DFT-PBEsol run on MoZrHfN2 (R3m, no. 160) finished: bulk modulus = 250 GPa
DFT-PBEsol run on Ba2AgSb (R3m) finished: bulk modulus = 19 GPa